Within hybrid DFT (HSE06), Cr on Hf's site in monoclinic HfO2 [P21/c] (net spin 3 μB at charge -1 and 4 μB at charge -2) (remark: one vibration describes it poorly; the host also self-traps holes; such barriers missed their lab check, and real ones can be far lower) is found to have an E_b (Marcus), hole capture, q = -2 of 1.15 eV.
Within hybrid DFT (HSE06), Pt on Si's site next to interstitial Na in diamond cubic Si [Fd-3m] (net spin 0 μB at charge +1 and 1 μB at charge 0) (remark: the spin is unsure; the carrier changes its orbital on the way; such barriers missed their lab check, and real ones can be far lower) is found to have a Marcus barrier for conduction-band electron capture by the +1 charge state of 0.35 eV.